Computed values

Q: What does r2SCAN with HSE06 band edges give for an O self-interstitial in andalusite (Al2SiO5)?
A: The E(-1/-2) - E_VBM is 3.91 eV and the E_CBM - E(-1/-2) is 2.91 eV.